Computed values

Task: estimate the DFT (PBE) result for Ir$_{2}$Co$_{5}$Ni [C2/m] (remark: doubtful: it includes the strain energy of another functional's geometry).
Answer: formation energy 0.0 eV per atom

Q: What does DFT (PBEsol) give for La$_{2}$Sc$_{2}$SnSi [I4mm]?
A: The formation energy is -0.6 eV per atom.

Q: What does PET-OMat-S (machine-learned potential) give for IrNi3Si4 [Cc]?
A: The formation energy is -0.5 eV per atom.

Q: What does DFT (r2SCAN) give for CuWS$_{4}$ [P$\bar{1}$]?
A: The formation energy is -0.4 eV per atom.

Q: What does DFT (r2SCAN) give for Cs2IBr [Fm-3m]?
A: The formation energy is -2.0 eV per atom.

Q: What does rev-vdW-DF2 give for B$_{2}$NSb [P$\bar{6}$m2]?
A: The formation energy is 1.6 eV per atom.

Task: estimate the AM05 result for FeNiO$_{2}$ [P3m1] (remark: doubtful: it includes the strain energy of another functional's geometry).
Answer: formation energy -0.6 eV per atom

Task: estimate the DFT (PBE) result for Al3Nb3N8 [P-6].
Answer: formation energy -1.1 eV per atom

Q: What does PW91 give for In$_{4}$AlP$_{3}$Sb$_{2}$ [Cm] (remark: doubtful: it includes the strain energy of another functional's geometry)?
A: The formation energy is -0.2 eV per atom.

Task: estimate the DFT (PBE) result for CaPbSn$_{2}$O$_{6}$ [Amm2].
Answer: formation energy -1.7 eV per atom

Task: estimate the DFT (PBE) result for TiCo$_{2}$Hg [Fm$\bar{3}$m].
Answer: formation energy 0.0 eV per atom

Q: What does DFT (PBE) give for HfNb$_{2}$N$_{3}$ [P$\bar{3}$m1]?
A: The formation energy is -1.3 eV per atom.

Task: estimate the DFT (PBEsol) result for In$_{3}$PAsSb [Cm].
Answer: formation energy -0.1 eV per atom

Task: estimate the SCAN result for Sr2TiSnO6 [P4/mbm] (remark: doubtful: it includes the strain energy of another functional's geometry).
Answer: formation energy -3.0 eV per atom

Task: estimate the DFT (r2SCAN) result for GeSi3O8 [P312].
Answer: formation energy -2.7 eV per atom

Q: What does DFT (PBE) give for cubic ZrO?
A: The formation energy is -2.3 eV per atom.

Q: What does r2SCAN+rVV10 give for Li$_{2}$VSe$_{2}$ [P$\bar{4}$m2] (remark: doubtful: it includes the strain energy of another functional's geometry)?
A: The formation energy is -1.0 eV per atom.

Q: What does DFT (PBEsol) give for Sr$_{5}$CaSnGeO$_{2}$ [Amm2]?
A: The formation energy is -1.5 eV per atom.

Q: What does PW91 give for L12 TaRh$_{3}$?
A: The formation energy is -0.6 eV per atom.

Task: estimate the DFT (PBEsol) result for La$_{2}$NiMnS$_{6}$ [Fm$\bar{3}$m].
Answer: formation energy -1.2 eV per atom

Task: estimate the DFT (PBE) result for Rb$_{2}$Sn$_{2}$H$_{5}$Br [P4/mmm].
Answer: formation energy -0.1 eV per atom

Task: estimate the DFT (PBEsol) result for In$_{3}$Al$_{5}$N$_{8}$ [Pm].
Answer: formation energy -0.8 eV per atom

Q: What does MACE-MPA-0 (machine-learned potential) give for Pb$_{2}$ScTaO$_{6}$ [P4/mmm]?
A: The formation energy is -2.5 eV per atom.

Task: estimate the PBE+D3(BJ) result for ZrReS$_{4}$ [P$\bar{6}$m2].
Answer: formation energy -0.9 eV per atom

Task: estimate the WC result for NiMnSb [I-4m2] (remark: not the ground state; doubtful: it includes the strain energy of another functional's geometry).
Answer: formation energy -0.1 eV per atom

Task: estimate the optB88-vdW result for TaPt$_{2}$S$_{4}$Se$_{2}$ [P$\bar{3}$m1] (remark: doubtful: it includes the strain energy of another functional's geometry).
Answer: formation energy -0.7 eV per atom

Q: What does RPBE+D3 give for Al$_{4}$SeS$_{3}$ [P$\bar{3}$m1] (0% unlike-species pairs, P$\bar{3}$m1 ordering)?
A: The formation energy is -0.9 eV per atom.

Q: What does SevenNet-l3i5 (machine-learned potential) give for Nb$_{3}$Mo$_{3}$PtAl [R3]?
A: The formation energy is -0.3 eV per atom.

Q: What does DFT (PBEsol) give for SrAl2HfO6 [R32]?
A: The formation energy is -3.1 eV per atom.

Q: What does DFT (r2SCAN) give for ScTaPd6 [P4/mmm] (remark: doubtful: it includes the strain energy of another functional's geometry)?
A: The formation energy is -0.7 eV per atom.

Q: What does AM05 give for InAl$_{4}$N$_{5}$ [R3m] (remark: doubtful: it includes the strain energy of another functional's geometry)?
A: The formation energy is -1.0 eV per atom.

Task: estimate the PBE+D3(BJ) result for Hf2Se3Te [P3m1].
Answer: formation energy -1.0 eV per atom